Simulation summary

crystal; symmetry; functional; result
CsRb2Tl3F6; C2/m; r2SCAN; CBM effective mass 0.50 m₀
Rb3PrBi2Se6; C2/m; r²SCAN+rVV10; "Se 4p PDOS per atom integrated over occupied states 4.8; centre of gravity of the occupied Se 4p states with respect to the top of the valence band -1.36 eV"
KIO3 (potassium iodate); R3c; r2SCAN; VB1–VB2 splitting 0.66 eV
MgZr4Zn5; P4/mmm; r2SCAN; "free-carrier plasma frequency 2.62 eV; √⟨v_F²⟩ 3.71 ×10⁵ m/s; electrical resistivity times electron MFP 29.8 ×10⁻¹⁶ Ω m²; min. plasma freq. 1.72 eV; ħω_p (max) 2.97 eV; resistivity × MFP along the best axis 23.6 ×10⁻¹⁶ Ω m²"
Sc2Zr2Rh3; R-3m; r2SCAN; "free-carrier plasma frequency 3.97 eV; √⟨v_F²⟩ 4.85 ×10⁵ m/s; electrical resistivity times electron MFP 16.4 ×10⁻¹⁶ Ω m²; min. plasma freq. 3.08 eV; ħω_p (max) 4.35 eV; resistivity × MFP along the best axis 13.8 ×10⁻¹⁶ Ω m²"
CaY3Ru2; P4/mmm; r2SCAN; "real part ε1 of the complex permittivity for 633 nm light -3.8; Im(ε) at 633 nm 13"
CsPuGeSe3; P2_1/m; r²SCAN+rVV10; "electron effective mass along the b axis 0.17 m₀; electron effective mass along the a axis 2.5 m₀; electron effective mass perpendicular to the ab plane 22 m₀"
La2Co2PdP4; P-4m2; r2SCAN; "free-carrier plasma frequency 2.57 eV; √⟨v_F²⟩ 3.62 ×10⁵ m/s; electrical resistivity times electron MFP 28.4 ×10⁻¹⁶ Ω m²; min. plasma freq. 1.17 eV; ħω_p (max) 3.04 eV; resistivity × MFP along the best axis 20.8 ×10⁻¹⁶ Ω m²"